Ni12GeSi3 [P4/mmm] by r2SCAN meta-GGA -> atomic volume 10.6 Å^3/atom
Ca3Pd2Zn2 [Pbcm] by r2SCAN meta-GGA -> computed E<sub>g</sub> 0.00 eV
GaLa<sub>5</sub>Ru<sub>2</sub> [#140] by r2SCAN meta-GGA -> ε′(633 nm) -7.3, ε<sub>2</sub> at 633 nm 28
Mg3Zn2Ga2 [Immm] by r2SCAN meta-GGA -> modulus of the gallium nuclear quadrupole coupling e²Qq/h 36.8 MHz, Ga NQR frequency ν<sub>NQR</sub> (highest line) 18.6 MHz